Co2Ti5 (C2/c)
functional: hybrid DFT (HSE06)
remark: doubtful: the average over energy may be far from the value at the Fermi level itself, and can even change the other way
density of states within about 0.4 eV of the Fermi level: 0.425 states/eV per atom